Simulation summary

TaNb5P6 in C2
functional: r2SCAN meta-GGA
unit cell dimension a: 4.717 Å
unit-cell parameter b: 11.45 Å
c lattice constant: 7.457 Å